- In22 O32 Sn1 Zn1 (space group P-42m), wavelength: 555, thickness: 200: r²SCAN+rVV10, from the optical spectrum free-carrier plasma energy 2.38 eV
- F3 O3 Sb2 (space group R32): r²SCAN, from the optical spectrum free-carrier plasma energy 3.45 eV
- N4 Si1 Ta3 (space group Pm-3m): r²SCAN, from the optical spectrum free-carrier plasma energy 8.97 eV
- N6 Si2 Ti3 (space group P-3m1): r²SCAN, from the optical spectrum free-carrier plasma energy 3.01 eV
- Al1 Pd1 Si1 (space group F-43m): r²SCAN, from the optical spectrum free-carrier plasma energy 7.45 eV
- Ba2 C6 F5 Sr1 (space group P6_3/mmc): r²SCAN, from the optical spectrum free-carrier plasma energy 3.35 eV
- L12 ZrIr3: r²SCAN, from the optical spectrum free-carrier plasma energy 6.25 eV
- C4 Ca1 La1 (space group I4_1/amd): r²SCAN, from the optical spectrum free-carrier plasma energy 3.61 eV